First-principles data

Calculations on trigonal Mg5ZnSe3Te3 (space group P3m1) (biaxially strained by +0.75% in the (11-20) plane) with hybrid DFT (HSE06) yield a unit cell dimension a of 4.371 angstrom, a cell length c of 21.43 angstrom, a density of 3.804 g/cc, an average nearest-neighbor distance of 2.610 angstrom, a shortest center-to-vertex distance in the Zn coordination polyhedron of 2.483 angstrom and a first-shell Zn bond distance (max.) of 2.682 angstrom.
Experimentally, unstrained Pb3O4 (minium, P42/mbc) has a density of 9.1 g/cm³ (given as specific gravity). With hybrid DFT (HSE06), we obtain for Pb3O4 (space group Pbam) (-1% biaxial strain in the (001) plane) a unit cell dimension a of 7.071 angstrom, a length of lattice vector b of 9.846 angstrom, a cell length c of 3.450 angstrom, a density of 9.480 g/cc, an average nearest-neighbor distance of 2.203 angstrom and a shortest center-to-vertex distance in the Pb coordination polyhedron of 2.135 angstrom.